Calculated properties

Y2SeSTe (Imm2) by LDA (remark: doubtful: it includes the strain energy of another functional's geometry) -> formation energy referenced to the Immm phases of Y2Se2Te and Y2S2Te 11.17 meV atom⁻¹